First-principles data

bixbyite yttrium oxide, zinc dopant on an yttrium site (ZnY), charge 0, spin 1/2, on the Y site with 6 O at a mean 2.28 Å, about C1 symmetry, nucleus: Y with 6 O at 2.25 to 2.29 Å, 2.26 Å from the atom with the most spin
functional: hybrid DFT (HSE06)
remark: a lower, rearranged state exists; the isotropic part lacks core polarization
principal ⁸⁹Y hyperfine value (smallest in size): 7.88 MHz
principal ⁸⁹Y hyperfine value (middle in size): 8.17 MHz
principal ⁸⁹Y hyperfine value (largest in size): 8.54 MHz